Simulation summary

r²SCAN+rVV10 fit to orders run on BrCr2ISe2 (space group Pmm2, orthorhombic) finished: magnon bandwidth W from a fit to the energies of magnetic configurations = 91 meV, paramagnetic Curie temperature θp by total-energy mapping of magnetic orders = 361 K, T_ord^MFA (total-energy mapping) = 362 K
r²SCAN run on Mn-Fe-Ir compound Mn3FeIr2 (space group Imma, orthorhombic), (116) face finished: workfunction = 4.78 eV
r²SCAN run on Fe-Ru compound FeRu3 (space group Pm-3m, cubic) finished: B0 = 255 GPa
PBEsol run on titanium vanadium manganese carbide Ti3VMn2C (space group Fd-3m, cubic) finished: magnetic moment per atom = 0.00 Bohr magnetons per atom
r²SCAN run on BaBi3Fe5K2MnO15 (space group Pmmn, orthorhombic) finished: cell volume per atom = 13.1 Å^3/atom
r²SCAN run on manganese aluminum oxide MnAlO2 (space group R-3m, rhombohedral) finished: G = 109 GPa, Young's modulus E = 272 GPa
r²SCAN+rVV10 run on IrPtSbSiSn (space group P21, monoclinic) finished: magnetic moment per atom = 0.00 Bohr magnetons per atom
r²SCAN run on Sr3SnOS4 (space group R3c) finished: calculated direct band gap = 2.73 eV
r²SCAN run on CaYMnC2 (space group Pnma), (111) surface finished: γ_surf = 1.21 J m-2
r²SCAN+rVV10 run on CoGaNbS4 (space group Pm) finished: calculated bandgap energy = 1.02 eV
r²SCAN+U run on scandium vanadium oxide ScV2O6 (space group Cm, monoclinic) (remark: the magnetic order is undecided) finished: maximum atomic magnetic moment μ_max = 0.69 μ_B, volume magnetization μ0M = 0.10 T, energy by which FM order is favored over the best competing order = 0.0 meV per magnetic atom
r²SCAN+rVV10 run on tantalum nickel iridium selenide Ta2Ni4Ir3Se (space group Immm, orthorhombic) finished: calculated bandgap energy = 0.00 eV
r²SCAN run on Zr-Mo-Ga compound ZrMoGa3 (space group Cm, monoclinic) finished: calculated bandgap energy = 0.00 eV
r²SCAN+rVV10 run on gallium tin tantalum sulfide GaSnTaS5 (space group P-3, trigonal) finished: ρ_calc = 5.10 g cm⁻³, energy relative to the most stable decomposition products = 66 meV/atom, cohesive energy Ec = 4.59 eV atom⁻¹, DOS at the Fermi level = 0.25 per eV per atom
r²SCAN run on Y-Ti-Al compound Y2TiAl (space group P3, trigonal) finished: calculated bandgap energy = 0.00 eV
r²SCAN run on barium ruthenium oxide Ba3Ru2O9 (space group R-3c, rhombohedral) finished: magnetic moment per atom = 0.29 Bohr magnetons per atom
r²SCAN+rVV10 run on CoBrF (space group Pmn21), (130) surface (remark: perhaps lowered by a distortion) finished: γ_surf = 0.13 J m-2
r²SCAN run on Sr2GaCrPO3 (space group P4/nmm) finished: magnetic moment per atom = 0.00 Bohr magnetons per atom
r²SCAN+rVV10 run on zirconium oxide Zr3O7 (space group P-1, triclinic) finished: cell volume per atom = 12.2 Å^3/atom
r²SCAN+U run on Na4MnO4 (space group Fmm2) finished: magnetic moment per atom = 0.00 Bohr magnetons per atom
PBEsol+DMFT at 1200 K with a fixed double counting run on Ti-Mn-In compound Ti2MnIn (space group P4/mmm, tetragonal), double counting: fixed, bands: pbesol, kelvin: 1200 finished: share of the density of states projected onto magnetic ions at the poorer gap edge in dynamical mean-field theory (0 if there is no gap or a wide band sets it) = 0.00 %
r²SCAN run on tantalum vanadium nitride TaV4N5 (space group P-6m2, hexagonal) finished: B0 = 351 GPa
r²SCAN run on strontium yttrium selenide Sr2Y2Se5 (space group Pnnm, orthorhombic) finished: calculated bandgap energy = 2.05 eV
r²SCAN run on strontium manganese oxide SrMnO2 (space group Pmmn, orthorhombic) finished: maximum atomic magnetic moment μ_max = 3.93 μ_B, volume magnetization μ0M = 0.00 T, energy by which FM order is favored over the best competing order = -106 meV per magnetic atom